TPSS predicts that Fe2 Mn1 Ni7 Pd2 [Pmm2] (-1.6% axial strain in the [010] direction) has a calculated band-gap energy of 0.00 eV.